According to r2SCAN, (111) cleavage through a layer of substitutional Ni on Ir sites in iridium in Fm-3m (3.91 Ni per nm² or 1 per 4 primitive cells of the plane, neutral cell, cut between atomic planes 2.22 Å apart) (remark: not checked against measurements; r2SCAN probably overstates the clean faces' magnetism) has a relaxed W_sep (total for the two surfaces) of 5.07 J/m².